InSb3Se2STe3, 2D slab | PBE (remark: doubtful) | VBM depth below vacuum 5.3 eV